Simulation summary

MnU2O6 (#71); DFT (PBEsol); mean atomic volume 11.8 Å3/atom
Ti4Co3Ni9 (P63/mmc); r2SCAN meta-GGA; mean atomic volume 11.5 Å3/atom